First-principles data

Within DFT (r2SCAN), Ca7Ag24AuF48 in Cmm2 (remark: the magnetic order is undecided) is found to have an absolute value of the spin polarization at EF of 100 %.
Within r2SCAN+rVV10, CsRbWMo2Tc3Sb3Se3 in P21/m (remark: the magnetic order is undecided) is found to have an absolute value of the spin polarization at EF of 57 %.
CaCu5-type LaCo5 was studied in DFT (r2SCAN), where its absolute value of the spin polarization at EF equals 64 %.
Within DFT (r2SCAN), LiPrCo26Ni14Al4B12 in R3m (remark: 4f moments left out) is found to have an absolute value of the spin polarization at EF of 32 % and a ferromagnetic stabilization energy relative to the lowest competing magnetic order of 11 meV per magnetic atom.